Computed values

Crystal, Symmetry, Case, Method, Remark, Result
orthorhombic AsPO5, P2_12_12_1, "(001) slab, top layer 2 O, then As", r2SCAN meta-GGA, -, filled surface states above valence top 0.76 eV; tensile surface stress averaged over directions -0.4 N/m
trigonal BiRu2O6, P-31m, "(10-12) slab, top layer O, then Ru", r2SCAN meta-GGA, -, filled surface states above valence top 0.14 eV; tensile surface stress averaged over directions 0.2 N/m
Na2S2O7, P-1, "(100) surface, ending in O over NaO", r2SCAN meta-GGA, -, filled surface states above valence top 0.32 eV; tensile surface stress averaged over directions 0.3 N/m
pyrochlore Lu2Ti2O7, Fd-3m, "(110) slab, top layer a half-occupied layer of LuTi, then 2 O", r2SCAN meta-GGA, -, filled surface states above valence top 0.17 eV; tensile surface stress averaged over directions 2.0 N/m
orthorhombic GaPO4, C222_1, "(001) slab, top layer a half-occupied layer of Ga, then O", r2SCAN meta-GGA, -, filled surface states above valence top 0.66 eV; empty surface states below conduction bottom 0.50 eV; tensile surface stress averaged over directions -1.0 N/m
triclinic CuC5N2H5I, P-1, "(110) slab, top layer I, then H", r²SCAN+rVV10, -, filled surface states above valence top 0.12 eV; tensile surface stress averaged over directions 0.0 N/m
LaTmO3, Pnma, "(010) surface, ending in half a plane of LaO over O", r2SCAN meta-GGA, 4f levels left out, filled surface states above valence top 0.13 eV; empty surface states below conduction bottom 1.68 eV; tensile surface stress averaged over directions 0.4 N/m
orthorhombic CaSeO4, Cmce, "(110) slab, top layer O, then O and CaSe", r2SCAN meta-GGA, -, filled surface states above valence top 0.28 eV; tensile surface stress averaged over directions 0.8 N/m
trigonal BaZn2V2O8, P-3, "(0001) slab, top layer O, then Zn", r2SCAN meta-GGA, -, filled surface states above valence top 0.32 eV; tensile surface stress averaged over directions -0.8 N/m
sodalite-type Mg4P6N12S, -, "(100) slab, top layer a half-occupied layer of P, then 2 Mg", r2SCAN meta-GGA, -, filled surface states above valence top 1.37 eV; empty surface states below conduction bottom 3.02 eV; tensile surface stress averaged over directions 3.0 N/m
hexagonal Sr5V3O12F, P6_3/m, "(0001) slab, top layer a half-occupied layer of Sr, then 3 O", r2SCAN meta-GGA, -, filled surface states above valence top 0.19 eV; tensile surface stress averaged over directions 0.3 N/m
gamma-MnSe, -, "(10-10) slab, top layer MnSe, then MnSe", r2SCAN meta-GGA, -, filled surface states above valence top 0.57 eV; tensile surface stress averaged over directions 0.3 N/m